{"formula": "gersdorffite (nickel arsenide sulfide)", "sg": "P2₁3", "case": "V_Ni[0], simulation box of 24 atoms", "xc": "LDA", "DOS near EF (about ±0.4 eV) [states/eV per atom]": 0.423}